r2SCAN+rVV10 gives the reaction O-H* + BCl3 → O-BCl2* + HCl (first ligand exchange) on hydroxylated m-HfO2(-111) with 2.3 terminal and 2.3 bridging OH per nm² (simulation cell of area 1.31 nm²) a d(B–O) of the new bond in the product of 1.29 angstrom.